Mg5Ag4In4 in I4/m, no. 87
functional: r²SCAN
avg. Bader charge (Mg): 1.43 e
avg. Bader charge (Ag): -1.60 e
avg. Bader charge (In): -0.19 e